First-principles data

rhombohedral ZnInGaO₄ (R3m), As_O defect, ordered approximation, O position with 1 Ga + 3 Zn in the first coordination shell, net defect charge -1
functional: r²SCAN
distance from As to Zn (the 3 nearest Zn): 2.28 Å
stretching force constant between As and Zn (the 3 nearest Zn): 9.4 eV/Å²
distance from As to Ga (the nearest Ga): 2.30 Å
stretching force constant between As and Ga (the nearest Ga): 10.5 eV/Å²